First-principles data

At the HSE06-D3//r²SCAN+rVV10 level, EtCOOH adsorbed on hydroxylated anatase TiO2(001), with 4.7 terminal OH per nm² (coverage 0.78 per nm², intact) (remark: not checked against measurements; the real surface's reconstruction is left out) shows an adsorption energy E_ads (negative = exothermic) of -0.82 eV.

At the r2SCAN level, a Ga atom (bonded to 4 O; 2.73 Å from the defect) at an O vacancy (charge +2; the missing O was bonded to 2 In and 1 Zn; nearest metals In at 2.5 Å, In at 2.5 Å, Zn at 2.6 Å, Ga at 2.7 Å and Ga at 3.4 Å) in amorphous InGaZnO_x (In/Ga/Zn molar ratio 2/1/1) (remark: not checked against measurements; a learned potential made the glass; without the cell's charged background, about 0.2 eV higher per unit of positive charge; with the core hole its sign may differ) shows an initial-state Ga 1s core-level binding energy shift relative to the Ga average in the defect-free film of 0.17 eV and an initial-state Ga 1s core-level shift (CLS) from the same atom's binding energy in the pristine structure of 0.21 eV.

At the r²SCAN on r²SCAN+rVV10 geometries level, a surface Ta atom (bonded to 6 N; 4.1 Å below the surface's top heavy atom; one of 12 alike) of θ-TaN(0001), with a full layer of NH in the places of the next N (remark: an idealized termination) shows a Bader effective charge of tantalum in the ground state of 1.64 e and a final-state partial charge on Ta from Bader analysis, including the charge of the core hole of 1.10 e.

According to harmonic transition-state theory on rev-vdW-DF2, the reaction Ir(cyclo[CCH2CH2CHCHCH2CH2CH])(EtCp)* → Ir(EtCp)* + cyclo[CCH2CH2CHCHCH2CH2CH]* on Ir(111) (remark: this method missed its lab check on barriers; no saddle was found on the path) has a log10 of the forward rate constant in s⁻¹ at 200 °C of 0.2, a log10 of the forward rate constant in s⁻¹ at 300 °C of 2.8, a log10 of the forward rate constant in s⁻¹ at 400 °C of 4.6 and a log10 of the site-normalized backward rate constant in s⁻¹ at unit coverages, 300 °C of 1.3.

According to transition-state theory on HSE06-D3(BJ)//r²SCAN+rVV10, the reaction [C2H3O2]* + MoO2Cl2 → Cl* + [C2H3O2]MoO2Cl* at a full inhibitor layer of acetic acid (bound by AcOH + OH* → C2H3O2* + H2O; 3.9 per nm²), less one molecule per cell, on OH-terminated amorphous Ta2O5 (4.7 OH nm⁻²) (A = 1.27 nm², P = 10 Pa) (remark: not checked against measurements; in the adsorbed product the ligand only bridges to the surface; one patch of a glass that a learned potential made; the product can fall back, so it assumes a further step that takes 1 s; the slab has a lower form; with estimated vibrations) has a base-10 logarithm of the per-site net rate in s⁻¹ at 250 °C, assuming no competing reactions of -5.6, a base-10 logarithm of the per-site net rate in s⁻¹ at 400 °C, assuming no competing reactions of -4.8 and a base-10 logarithm of the per-site net rate in s⁻¹ at 550 °C, assuming no competing reactions of -6.3.

At the ωB97M-V without VV10//ωB97X-D3(BJ) level, gaseous Pt(C2H4)(CO)2 (name: dicarbonyl(ethylene)platinum) shows a permanent electric dipole moment of 0.69 D.

According to r²SCAN+rVV10//rev-vdW-DF2, the reaction Ti(CH3CH(CH2)CH3)(N(CH3)2)2Cl* → Ti(CH3C(CH2)CH3)(N(CH3)2)2Cl* + H* on Al-terminated γ-TiAl(110) (remark: the same calculation in rev-vdW-DF2 missed its lab check; the slab's lower magnetic state isn't used; further bonds break past the saddle) has an activation energy from the adsorbed reactant of 1.33 eV.

According to PBEsol ΔSCF on r²SCAN+rVV10 geometries, a C atom (in a molecule with no bond to the surface; bonded to 3 H and Si; one of 2 alike) of intact adsorbed SiMe2(NMe2)2 on amorphous SiO2 with a surface OH density of 4.1 nm⁻² (adsorption density 0.69 nm⁻²) (remark: its lab check passed, but had no case like this; one small patch, and a learned potential made the glass; the surface is metastable, as it has a lower form) has a C 1s core ionization energy (relative to the vacuum level of the surface with no adsorbate, calibrated using one experimental peak) of 290.33 eV.

At the r2SCAN level, a suspended 1.01 nm diameter [100]-oriented nanowire of TaAs (tantalum monoarsenide) (#109) (16-atom Ta8As8 repeat unit) shows a fraction of bulk bonds broken in the ideal cut (bond cutoff 3.13 Å) of 23 % and a share of atoms with fewer nearest neighbours than in the bulk (ideal cut) of 62 %.

According to ωB97X-D3(BJ), gaseous SiMe(SH)⁻ (doublet, anion of: methyl(sulfanyl)silicon) has a zero-point vibrational energy of 1.228 eV, a lowest harmonic vibrational frequency of 166 cm^-1 and an ω_max (harmonic) of 3086 cm^-1.

At the LAK level, Pd5ZnSe (#123) (crystal structure from r2SCAN) shows a ⟨vF⟩ of 5.14 ×10⁵ m/s.

According to HSE06, the Ni_Al defect in InAl7N8 (#8) (alloy with ordered site occupancy, 2a crystallographic site with 4 adjacent nitrogen atoms, 1.91 Å away on average, μi set to the energy per atom of each pure element) (remark: a hybrid suits this metal reservoir poorly; not checked against measurements) has a formation energy with the Fermi level at midgap of 4.06 eV, a stable charge state q at midgap EF of -1 e, a defect formation energy of the +1 charge state for EF at the valence band edge of 4.35 eV, a defect formation energy of the 0 charge state for EF at the valence band edge of 4.48 eV, a defect formation energy of the -1 charge state for EF at the valence band edge of 6.34 eV and a defect formation energy of the -2 charge state for EF at the valence band edge of 10.71 eV.

According to rev-vdW-DF2, adsorbed O atom on CHC-precovered Rh(111), CHC precoverage 4.0 × 10¹⁴ cm⁻² (in-plane cell area 1.01 nm²) (remark: this method missed its lab check on clean surfaces; the surface itself rearranges) has a formation energy w.r.t. H2O(g) + H2(g) of 0.49 eV and a ΔE_ads relative to the clean surface (positive = weaker adsorption) of 0.28 eV.

At the r²SCAN+rVV10 level, Hf0.5Zr0.5O2, tetragonal, S.G. P42/nmc, 25% of cation sites occupied by Ge (stress-free, Hf12Zr12Ge8O64 SQS supercell, one configuration) (remark: the tetragonal cell is distorted, and is tetragonal only on average; the cell is held, and may deform if free) shows an average Z*_Born(Ge) of 4.17 e, an average Z*_Born(Hf) of 5.17 e, an average Z*_Born(Zr) of 5.30 e and an average Z*_Born(O) of -2.49 e.

At the harmonic transition-state theory on rev-vdW-DF2 level, the reaction cyclo[SiSiSi]* → SiSiSi* on Ru(0001) (remark: this method missed its lab check on barriers; an adsorbate's atoms are at most weakly bonded to each other) shows a log10 of the forward rate constant in s⁻¹ at 200 °C of 8.8, a log10 of the forward rate constant in s⁻¹ at 300 °C of 9.5, a log10 of the forward rate constant in s⁻¹ at 400 °C of 10.0 and a base-10 logarithm of the reverse reaction rate constant in s⁻¹ at 300 °C of 11.0.

According to PBEsol ΔSCF on r²SCAN+rVV10 geometries, a surface Ga atom (bonded to 4 O, and to N of the adsorbate; 0.9 Å below the adsorbate-free surface's top heavy atom) beside intact adsorbed SiH(NMe2)3 on amorphous InGaZnO4 with a surface OH density of 6.9 nm⁻² (adsorption density 0.86 nm⁻²) (remark: its lab check passed, but had no case like this; one small patch, and a learned potential made the glass; the surface is metastable, as it has a lower form; its calibration, in a metal, may not carry over; at best metastable, as a reacted form is lower) has a Ga 2p3/2 core ionization energy (relative to the vacuum level of the surface with no adsorbate, calibrated using one experimental peak) of 1121.69 eV.

At the a collision-limit estimate on ωB97M(2)//PBE0-D3(BJ) level, the gas-phase reaction LaCp2(NCO) → LaCp2 + NCO (remark: not checked against measurements) shows a log10 k∞ (s⁻¹), upper bound, 200 °C of -39.7, a log10 k∞ (s⁻¹), upper bound, 300 °C of -29.7 and a log10 k∞ (s⁻¹), upper bound, 400 °C of -22.7.

At the r²SCAN+rVV10 level, WCl5 adsorbed on hydroxylated monoclinic ZrO2(-111), with 4.5 bridging OH per nm² (coverage 0.75 per nm², intact) (remark: a bond of the surface opens) shows a Bader net charge on the adsorbed molecule or its fragments of -0.50 e, a change in vacuum level on adsorption of 1.13 eV and an absolute value of the Hirshfeld magnetic moment on the adsorbate of 1.00 μB.

According to r²SCAN+rVV10, the reaction [C6H5N]H* + Mo(NtBu)2(NMe2)2 → [C6H5N]Mo(NtBu)2(NMe2)* + HNMe2 (Mo(NtBu)2(NMe2)2 = bis(tert-butylimido)bis(dimethylamido)molybdenum) at a full inhibitor layer of aniline (bound by aniline → C6H6N* + ½ H2; 4.5 per nm²), less one molecule per cell, on clean (100)-oriented TiN surface (A = 1.78 nm² per cell) (remark: not checked against measurements; an unconfirmed saddle) has an ETS − E(separated reactants) of 0.78 eV and an activation energy Ea referenced to the adsorbed state of 1.52 eV.

At the scalar-relativistic ωB97M-V level, an isolated Cr⁰–Xe⁰ atom pair (lowest-lying state found, classical elastic scattering, repulsive part of the interaction, vs. relative kinetic energy) (remark: not checked against measurements) shows a momentum-transfer cross section at 100 eV of 4.78 Å², a momentum-transfer cross section at 300 eV of 2.91 Å², a momentum-transfer cross section at 1000 eV of 1.51 Å² and a momentum-transfer cross section at 3000 eV of 0.783 Å².

At the PBEsol ΔSCF on r²SCAN+rVV10 geometries level, a surface Si atom (bonded to H, 3 Co and 3 Si; 0.1 Å below the adsorbate-free surface's top heavy atom) beside reacted SiH3(NiPr2) (split into C6H16NSi (on Co and Si) and H (on Co and Si)) on uncovered (111) face of CoSi2 with a terminal silicon–cobalt–silicon trilayer (adsorption density 0.91 nm⁻²) (remark: its lab check passed, but had no case like this; other products may be lower) shows a Si 2p3/2 core-electron binding energy (CEBE) from EF on a scale anchored to one measured line of 99.29 eV and a silicon 2p3/2 core-electron binding energy shift (ΔCEBE) from the same level in the substrate of -0.29 eV.

According to rev-vdW-DF2, the band of the torsion of NH2 bonded to N (mixed with the skeletal bend at Mo bonded to four F and two N; one mode per cell) at the reacting site after the step N-MoF5* + N2H4 → N-MoF4(NHNH2)* + HF (earlier: MoF6 binds at N-H and loses F as HF; one surface proton had also moved) on (0001) face of beta-Si3N4 carrying 6.0 NH2 sites and 6.0 NH sites per nm² (in-plane cell area of 1.5 nm²) (remark: not checked against measurements; the product may have lower forms; less sure, as it couples to atoms that were held) has an infrared intensity per cell for polarization perpendicular to the surface of 0.3 km/mol.

At the rev-vdW-DF2 level, the reaction Ti(CH3)2(Cp)* → Ti(CH3)(Cp)* + CH3* on Al-terminated Al3Ti(110) shows a TS Ti···C distance (bond cleavage) of 3.11 Å, a TS imaginary mode frequency with a frozen slab (absolute value) of 105 cm^-1, a net QTAIM charge on the adsorbate in the transition state of -0.82 e and a zero-point vibrational energy correction to the forward reaction barrier of -0.01 eV.

At the PBEsol on r²SCAN geometries level, one impact of a neutral 75 eV Ar atom on clean m-HfO2(-111) (incident along the normal, aimed at a point 0.1 Å from the highest Hf atom, on a line that passes 1.69 Å from O at the top and 0.10 Å from Hf 0.9 Å below the top, slab at 0 K, at the moment of the greatest force on the projectile) (remark: not checked against measurements; the pseudopotentials make the closest collision's repulsion too high; one trajectory, not a mean) shows a relative potential energy (reference: substrate at rest, projectile far from the surface) of 60.70 eV.